Simulation summary

| Crystal | Symmetry | Method | E_f [eV per atom] |
|---|---|---|---|
| PdNiF4 | Cmmm, #65 | r2SCAN | -1.82 |
| ReWB4 | P-6m2, #187 | r2SCAN | -0.40 |
| Heusler InPt2Sc | - | r2SCAN | -1.01 |
| Cs2CaBr6 | P2/m | r2SCAN+rVV10 | -1.71 |
| NiRh2Sb3Te3 | P21/c | r2SCAN | -0.42 |
| NiRaSi | Pnma, #62 | r2SCAN | -0.38 |
| Al4PtCaSi2 | P-3m1, #164 | r2SCAN | -0.58 |
| Nb3Mg2Si3 | P63/mcm, #193 | PBE | -0.25 |